We ran GGA-PBE on HfTaVC2 in #160 and found that its density of states within about 0.2 eV of the Fermi level is 0.390 states/eV per atom.
When AcH2 in Fm-3m (-2.25% uniaxial strain along [111], other dimensions held) is calculated with SevenNet-l3i5 (machine-learned potential) (remark: without LO-TO splitting), the top optical phonon is 927 cm⁻¹.